DFT results

According to rev-vdW-DF2, the fragmentation of surface-bound Co(CO)$_{3}$(NO) into Co(CO)$_{2}$(NO) and CO adsorbates on Si-terminated CoSi$_{2}$(111) after preadsorption of 8.1 × 10¹⁴ H atoms/cm² (1.12 nm² cell) (remark: counts from the reactant's rearranged layer; the top may be too high, as its layer is in a higher form than the reactant's) has a Co-C separation at the saddle point for the dissociating bond of 2.50 Å, a ν$_{imag}$ of the transition state (magnitude, slab frozen) of 100 cm⁻¹, a net charge on the adsorbate at the saddle point (Bader partitioning) of -0.95 e and a ZPE correction to the forward barrier of -0.05 eV.
According to rev-vdW-DF2, the reaction CoCp(CO)2* → CoCp(CO)* + CO* on Co/Si-terminated CoSi(100) precovered with 6.4 Cl per nm² (1.56 nm² cell) (remark: the barrier may be too high, as the path starts above the reactants' lowest state) has a Co-C separation at the saddle point for the dissociating bond of 3.15 Å, a ν$_{imag}$ of the transition state (magnitude, slab frozen) of 15 cm⁻¹, a net charge on the adsorbate at the saddle point (Bader partitioning) of 0.01 e and a ZPE correction to the forward barrier of -0.03 eV.